Calculations on ordered Hf<sub>0.75</sub>Ti<sub>0.25</sub>RhBi (P-43m) with DFT-r2SCAN yield a formation enthalpy of -0.70 eV/atom.

Calculations on Sr<sub>2</sub>YAgSe<sub>4</sub> (P2/m) with DFT (LDA) (remark: doubtful: it includes the strain energy of another functional's geometry) yield a formation enthalpy of -1.57 eV/atom.

With RPA@r2SCAN, we obtain for Hf<sub>2</sub>MoAu (P4/mmm) a formation enthalpy of -0.33 eV/atom.

Calculations on Sc2ZnO4 (R3m) with DFT-PBEsol yield a formation enthalpy of -2.91 eV/atom.

With DFT (LDA), we obtain for Ta<sub>5</sub>MoN<sub>6</sub> (Imm2) (remark: doubtful: it includes the strain energy of another functional's geometry) a formation enthalpy of -1.43 eV/atom.

Calculations on BaBiAsO<sub>6</sub> (P312) with DFT-PBEsol yield a formation enthalpy of -1.62 eV/atom.

Calculations on BaCoSO (P2<sub>1</sub>/m) with DFT-HSE06 yield a formation enthalpy of -1.94 eV/atom.

With DFT-PBEsol, we obtain for CaPdAgZn (R3m) a formation enthalpy of -0.39 eV/atom.

Calculations on NbMnRu<sub>2</sub> (P4/mmm) with DFT-r2SCAN yield a formation enthalpy of -0.32 eV/atom.

Calculations on Na<sub>5</sub>H<sub>3</sub>F<sub>2</sub> (C2/m) with DFT-PBEsol yield a formation enthalpy of -1.20 eV/atom.

With DFT-r2SCAN, we obtain for Zn2SnGeO6 (R3) a formation enthalpy of -1.73 eV/atom.

Calculations on Ti2Co (I4/mmm) with DFT (LDA) yield a formation enthalpy of -0.35 eV/atom.

Calculations on YCuO3 (R-3c) with DFT-r2SCAN yield a formation enthalpy of -2.22 eV/atom.

With WC, we obtain for NbCoIrSi<sub>2</sub> (I-4m2) (remark: doubtful: it includes the strain energy of another functional's geometry) a formation enthalpy of -0.56 eV/atom.

With DFT (LDA), we obtain for BiCuSeTe (R-3m) (remark: doubtful: it includes the strain energy of another functional's geometry) a formation enthalpy of -0.14 eV/atom.

With optB88-vdW, we obtain for Sr<sub>2</sub>AsCl (R-3m) a formation enthalpy of -1.89 eV/atom.

Calculations on Ba<sub>2</sub>AgAuSb<sub>2</sub> (Pc) with MS-PBEl (remark: doubtful: it includes the strain energy of another functional's geometry) yield a formation enthalpy of -0.89 eV/atom.

With DFT (LDA), we obtain for RuAlO4 (P21/c) (remark: doubtful: it includes the strain energy of another functional's geometry) a formation enthalpy of -2.20 eV/atom.

With DFT-HSE06, we obtain for CdHfN<sub>2</sub> (R-3m) (remark: doubtful: it includes the strain energy of another functional's geometry) a formation enthalpy of -0.81 eV/atom.

With LDA+SOC, we obtain for VMo2SiC4 (P3m1) (remark: doubtful: it includes the strain energy of another functional's geometry) a formation enthalpy of 0.31 eV/atom.

Calculations on Zr<sub>2</sub>VW (R-3m) with optB86b-vdW (remark: doubtful: it includes the strain energy of another functional's geometry) yield a formation enthalpy of 0.18 eV/atom.

Calculations on Al<sub>5</sub>N<sub>2</sub>Sb<sub>3</sub> (Imm2) with DFT-PBEsol yield a formation enthalpy of -0.32 eV/atom.

Calculations on SrNbO<sub>3</sub> (P4/mbm) with DFT-PBEsol yield a formation enthalpy of -2.94 eV/atom.

With r2SCAN+rVV10, we obtain for Bi2Te2O7 (C2/m) a formation enthalpy of -1.23 eV/atom.